zinc-blende AlP [F-43m] / GGA-PBEsol / lattice constant a: 5.467 Å / density: 2.355 g/cm³ / mean distance to the nearest neighbour: 2.367 Å / mean distance from Al to its 4 nearest neighbours: 2.367 Å; vs measured: a = 5.431 Å (cubic), density 2.42 g/cm³ (zincblende, 298 K)
Al2GeSiO7 [Cm] / GGA-PBEsol / lattice constant a: 6.352 Å / lattice constant b: 7.838 Å / lattice constant c: 4.925 Å / density: 3.833 g/cm³ / mean distance to the nearest neighbour: 1.705 Å / β of the conventional cell: 109.6 °
Pd (palladium), Ir at a substitutional site, site fraction 1/27 / GGA-PBEsol / lattice constant a: 3.870 Å / mean distance from the doped site to its 12 nearest neighbours: 2.724 Å / change in volume per atom: -0.177 %
PbSnSTe [R3m], Ga incorporated on the Pb sublattice, x_Ga = 25% / GGA-PBE / lattice constant a: 4.355 Å / lattice constant c: 21.30 Å / mean distance from the doped site to its 6 nearest neighbours: 2.952 Å / change in volume per atom: -2.378 %
In2Ga2SSe3 [P3m1], Cd substituting for Ga (site 2 of 2), 1 in 8 / PBE+D3(BJ) / lattice constant a: 3.893 Å / lattice constant c: 16.10 Å / mean distance from the doped site to its 4 nearest neighbours: 2.655 Å / change in volume per atom: 0.240 %
GaAl5As6 [P3m1], Si incorporated on the As sublattice (site 4 of 6), x_Si = 4.17% / GGA-PBEsol / lattice constant a: 4.003 Å / lattice constant c: 19.85 Å / mean distance from the doped site to its 4 nearest neighbours: 2.428 Å / change in volume per atom: -0.049 %
MgCdSn2O6 [R3], Al incorporated on the Sn sublattice (site 2 of 2), x_Al = 25% / GGA-PBEsol / lattice constant a: 5.305 Å / lattice constant c: 14.31 Å / mean distance from the doped site to its 6 nearest neighbours: 1.957 Å / change in volume per atom: -4.167 %
YbScSi2 [Amm2], biaxially strained by +0.75% in the ordered crystal's own (100) plane / GGA-PBE (remark: doubtful) / lattice constant a: 3.734 Å